When O-site Te (TeO) in monoclinic hafnia (charge -1, spin 1/2, on the O site with 3 Hf at a mean 2.08 Å, about C1 symmetry, nucleus: O with 4 Hf at 2.13 to 2.21 Å, 2.13 Å from the atom with the most spin) is calculated with PBEsol on HSE06 geometries, the ¹⁷O Fermi contact term is 1.55 MHz, the ¹⁷O anisotropic HFCC A_aniso (A∥ = A_iso + 2A_aniso) is -2.79 MHz, the CQ(¹⁷O) is -1.00 MHz and the spin-up minus spin-down electron count in the atom's Voronoi cell is 0.039 electrons.
When the reaction AlMe3 → AlMe2* + Me* (dissociative adsorption) on clean Ti(0001) (surface cell area 1.19 nm²) is calculated with rev-vdW-DF2//r2SCAN+rVV10 (remark: not checked against measurements; its electronic state is in doubt; other bonds change too; r2SCAN+rVV10's magnetism here may be an artefact), the reaction energy with the separated reactants as the zero of energy, to the product is -3.53 eV.
When the Hf-Zr pair (HfLa–ZrLa) in hexagonal lanthana (space group P-3m1) (defect charge +2, O site with CN = 4, host d(O–La) = 2.37–2.45 Å) is calculated with r²SCAN, the O Bader charge averaged over 2 atoms located 3.9 Å from the center of the defect is -1.41 e, the Bader charge of one O atom 4.0 Å from the defect center is -1.41 e, the Bader charge of one La atom 4.0 Å from the defect center is 2.10 e, the Bader charge of one O atom 4.3 Å from the defect center is -1.41 e and the La Bader charge averaged over 2 atoms located 5.4 Å from the center of the defect is 2.09 e.
We ran LAK on r2SCAN geometries on a Zn atom (bonded to 4 O; 3.64 Å from the defect) at an O vacancy holding one H (charge -1; as H on metal; the missing O was bonded to 2 In and 2 Zn; nearest metals Zn at 1.7 Å, In at 1.8 Å, Zn at 2.0 Å, In at 2.4 Å and In at 3.5 Å) in non-crystalline In–Ga–Zn oxide with [In]:[Ga]:[Zn] = 2:1:3 (remark: such values missed their lab check; a learned potential made the glass; it may ionize in a larger cell; metals trap two of the electrons, and in HSE06 such forms are almost never as stable as charge +1) and found that its ⁶⁷Zn NMR quadrupolar coupling parameter C_Q is 15.2 MHz.
We ran r2SCAN on HSE06 geometries on the Mg-O pair (MgC–OC) in diamond (carbon) (charge 0, spin 1, about Cs symmetry, nucleus: C with 3 C at 1.49 to 1.50 Å and 1 Mg at 2.43 Å, with the most spin) (remark: the ground state is unsure) and found that its spin-up minus spin-down electron count in the atom's Voronoi cell is 0.659 electrons.
When an ordered monolayer of the thiol C6H5F9S (R-SH → RS* + ½ H2, R = 1H,1H,2H,2H-perfluorohexyl) on clean Rh(111) (3.22 molecules/nm², 2 per cell) is calculated with rev-vdW-DF2, the number of tail bonds in the gauche conformation is 0 per cell, the average number of bonds between adsorbate and surface, Nb is 3 per molecule and the average S(molecule)–Rh(surface) bond distance is 2.48 Å.
We ran r2SCAN with half a core hole on an O atom (neighbours In at 2.08 Å (which has 5 O), In at 2.12 Å (6 O), In at 2.15 Å (6 O), In at 2.18 Å (6 O)) in amorphous In-Ga-Zn oxide (In:Ga:Zn = 3:2:1) (defect-free, quenched sample 8, 1 eV broadening, energy scale calibrated to ZnO's measured peak) (remark: not checked against measurements; a learned potential made the glass) and found that its peak absorption cross section at the oxygen K edge (1st peak out of 2) is 0.93 Mb and its X-ray absorption cross-section σ at the 2nd of 2 O K-edge peaks is 1.01 Mb.
When Cl on Si's site near Si on Hf's site in HfSi2 (space group Cmcm) is calculated with GGA-PBEsol (remark: not checked against measurements), the formation energy relative to that of off-center Cl on Hf's site is -0.23 eV.
We ran RPBE//rev-vdW-DF2 on Al(CH3)3* dissociation to Al(CH3)2* and CH3* on the Al-terminated RuAl(100) surface at a precoverage of 14.9 F nm⁻² (1.07 nm² surface supercell) (remark: this method puts whole depositions too far uphill; the surface itself rearranges) and found that its surface reaction energy ΔE, each adsorbate in its own cell is -0.21 eV.
When Y-site Cu (CuY) in cubic yttria (charge +1, spin 1/2, on the Y site with 6 O at a mean 2.28 Å, about C1 symmetry, nucleus: Y with 6 O at 2.20 to 2.29 Å, 2.27 Å from the atom with the most spin) is calculated with r2SCAN on HSE06 geometries, the spin-up minus spin-down electron count in the atom's Voronoi cell is -0.012 electrons.
When aqueous-phase scission of the tungsten–oxygen bond in WO2(OH)-OWO2OH (a molecular model for WO3) by the HF2⁻ ion (microsolvated by 6 additional H2O, etchant at 1 M, associative route (new group binds the metal first), not the lowest identified) is calculated with PBE0-D3(BJ)/SMD//B3LYP-D4 (remark: this method missed its lab check; the metal has fewer neighbors than in many solids, so may react far more easily than its film; the metal may hold too few waters; ωB97M-V's barriers on metals are below measured ones; forms with a further bridge, which can be much lower, were left out), the overall free-energy barrier ΔG‡ (25 °C, largest climb from the reactants or any earlier minimum) is 52.8 kJ/mol.
When a Ga atom (bonded to 4 O; 3.74 Å from the defect) at an O vacancy (charge 0; the missing O was bonded to 1 In, 1 Ga and 1 Zn; nearest metals Ga at 1.6 Å, Zn at 1.6 Å, In at 1.9 Å, Ga at 3.5 Å and Ga at 3.6 Å) in a-InGaZnO4 (cooling rate 3 K/ps) is calculated with r²SCAN (remark: such values missed their lab check; a learned potential made the glass), the C_Q (e²qQ/h) of ⁷¹Ga is -25.2 MHz and the ηQ is 0.54.
When an O vacancy near the interface of SiO2 on Si(110) (2.6 Å into the amorphous SiO2 from interface 1, total charge 0, reaction: Si-Si + H2 → Si-H + H-Si) is calculated with r2SCAN+rVV10 (remark: one path at one site in one model; may include a change elsewhere in the stack; not checked against measurements), the activation barrier in the forward direction is 2.17 eV, the reverse barrier is 2.92 eV and the reaction energy ΔEr (EFS − EIS) is -0.74 eV.
We ran r2SCAN molecular dynamics on one impact of a neutral 25 eV Ar atom on O/Mo(110) (2×1), θ = 0.5 ML, threefold-hollow adsorption (incident normally, aim point 0.1 Å from the uppermost atom, O, path passing O 1.1 Å above the top at 0.10 Å and Mo at the top at 1.65 Å, slab at 0 K, depth is distance below the host's highest atom, negative above it) (remark: one trajectory, not a mean) and found that its nearest-neighbor distance of the projectile at t = 74.2 fs is 2.84 Å, its nearest-neighbor distance of the projectile at t = 97.6 fs is 3.12 Å, its nearest-neighbor distance of the projectile at t = 121.4 fs is 3.47 Å, its nearest-neighbor distance of the projectile at t = 145 fs is 3.82 Å and its nearest-neighbor distance of the projectile at t = 169.2 fs is 3.45 Å.
We ran ωB97M-V//r2SCAN+rVV10 on BF3 adsorbed on a bare GaAs(110) slab (non-dissociative adsorption, θ = 0.74 nm⁻²) (remark: the same calculation in r2SCAN+rVV10 missed its lab check) and found that its adsorption energy, negative when adsorption is favourable is -0.49 eV.
We ran RPBE//rev-vdW-DF2 on cyclo[C(CHCH2)CHCHCHCH] adsorbed on Ni-terminated δ-Ni2Si(100) (axes b < a < c) precovered with 15.3 Si per nm² (1.05 nm² surface supercell) (remark: the same calculation in rev-vdW-DF2 missed its lab check on clean surfaces) and found that its E_f (vs. CH4(g), H2(g)) is 9.11 eV and its change in E_ads with respect to the pristine surface (positive = less strongly bound) is 0.81 eV.